V_O–N complex near the a-HfO2/a-In3GaZn2O8 interface (distance from interface 1 into the amorphous In3GaZn2O8: 2.9 Å) was studied in HSE06 hybrid DFT (remark: one site in one model; includes a wider rearrangement of the stack; a lower structure may be missing; the passivant doesn't stay bonded at the defect; its depth differs with its charge; not checked against measurements), where its binding energy (positive if bound) relative to a free N atom (Fermi level at the VBM of amorphous In3GaZn2O8) equals 5.22 eV.

V_O–N complex near the a-HfO2/a-Al2O3 interface (distance from interface 1 into the amorphous Al2O3: 0.1 Å) was studied in HISS (remark: one site in one model; the defect moves or rebonds away from this site; a lower structure may be missing; a nearby site is lower; a lower state of another sort isn't counted; includes a wider rearrangement of the stack; an unsure charge correction; its depth differs with its charge; not checked against measurements), where its binding energy (positive if bound) relative to a free N atom (Fermi level at the VBM of amorphous HfO2) equals 6.35 eV.